DFT results

Calculations on SiC2N4 in Pn-3m (+3% biaxial strain in the (001) plane) with vdW-DF2 yield a calculated electronic band gap of 3.71 eV.